crystal, symmetry, case, functional, remark, result, experiment
monoclinic RbCl2F, No. 8, "(010)-oriented surface, 6.9 Å film", GAM, -, ionization potential 6.10 eV, -
Ti5Ge, Cmmm, "(010) surface, 12.7 Å film", r2SCAN+SOC, -, surface energy per unit area 2.19 J/m2, -
monoclinic Na2GeS3, No. 14, "As substituting for S (5-fold site), 1 in 12", HISS, -, calculated largest energy gap near the Fermi level 1.742 eV; calculated electronic gap between occupied and empty levels 1.742 eV; net spin magnetization integrated over the cell 1 μ_B; maximum local spin moment 0.402 μ_B, -
LaH2Cl, -, "neutral vacant Cl site in a sheet, 72-atom cell, from the pure elements", hybrid DFT (HSE06), doubtful: it includes the strain energy of another functional's geometry, formation enthalpy 4.24 eV, -
tetragonal RhRuZr4, No. 123, "(101)-oriented surface, 15.6 Å film", hybrid DFT (HSE06), -, workfunction 2.99 eV, -
tetragonal ordered Mg1.5Zn0.5In, No. 123, -, hybrid DFT (HSE06), -, DOS within ~0.4 eV of EF 0.326 states/eV per atom, -
VMo8, I4/mmm, "(110) surface, 13.2 Å film", hybrid DFT (HSE06), -, DOS within ~0.2 eV of EF 0.536 states/eV per atom, -
SnMn3, -, "(10-10) film, about 9 Å thick, with Pb for the outermost Sn", DFT (PBEsol), doubtful, DOS within ~0.2 eV of EF 0.964 states/eV per atom; near-EF spin polarization -6.92 %; maximum local spin moment 2.445 μ_B, -
rhombohedral HgCaBr2, No. 166, "(11-20)-oriented surface, 14.5 Å film", rev-vdW-DF2, doubtful: the result may owe much to the strain of another method's geometry, electron affinity (EA) 2.79 eV, -
triclinic Bi5InMg6, No. 2, "(010)-oriented surface, 13.1 Å film", BEEF-vdW, doubtful: it includes the strain energy of another functional's geometry, surface energy per unit area 0.37 J/m2, -
monoclinic HfCs2Cl4Br2, No. 12, -, DFT (PBEsol), without LO-TO splitting, highest-frequency Γ mode without LO–TO splitting 304 cm⁻¹, -
MgIrGe, P-62m, "Al substituting for Ge (next to 3 Ir and 6 Mg), 1 in 9", DFT (PBEsol), -, DOS within ~0.4 eV of EF 0.337 states/eV per atom, -
ordered WSe0.5Te1.5, -, "As substituting for Te (site 1 of 3) in a sheet, 1 in 18", DFT (PBEsol), doubtful, substitutional energy 0.88 eV, -
monoclinic TaHfTiSe6, No. 8, -, HSE06+D3(BJ), doubtful: it includes the strain energy of another functional's geometry, ΔHf -1.20 eV atom⁻¹, -
orthorhombic CuRb2Cl2Br2, No. 64, "(001)-oriented surface, 10.7 Å film", DFT (PBEsol), -, surface energy per unit area 0.13 J/m2, -
monoclinic Mo2Nb6Ta, No. 12, -, DFT (r2SCAN), -, DOS within ~0.2 eV of EF 1.039 states/eV per atom, -
tetragonal Ru4VHf5, No. 123, "(101)-oriented surface, 12.6 Å film", vdW-DF, not the ground state; doubtful: it includes the strain energy of another functional's geometry, surface energy per unit area 2.63 J/m2, -
Sc2Au3In, P-3m1, "neutral Sc-on-In antisite, 36-atom cell, from the pure elements", hybrid DFT (HSE06), doubtful: it includes the strain energy of another functional's geometry, formation enthalpy -0.67 eV, -
tetragonal double perovskite WZnSr2O6, -, "(100)-oriented surface, 5.5 Å film", DFT (PBEsol), -, surface energy per unit area 0.90 J/m2, -
Sn2BiSbSe5, Cm, -, DFT (PBEsol), -, ΔHf -0.34 eV atom⁻¹, -
Ir5In2Sn5, I4mm, -, r2SCAN+SOC, "doubtful: the average over energy may be far from the value at the Fermi level itself, and can even change the other way", DOS within ~0.4 eV of EF 0.392 states/eV per atom, -
15R-ZnS, -, "(11-20)-oriented surface, 5.7 Å film", DFT (PBEsol), -, electron affinity (EA) 3.46 eV, "ZnS (zincblende, F-43m): electron affinity = 3.9 eV"
Y2Cu2GeSn, P3m1, -, DFT (r2SCAN), doubtful, DOS within ~0.4 eV of EF 0.180 states/eV per atom, -
orthorhombic FeNbGe, No. 62, "(100)-oriented surface, 12.5 Å film", vdW-DF, -, DOS within ~0.2 eV of EF 0.866 states/eV per atom, -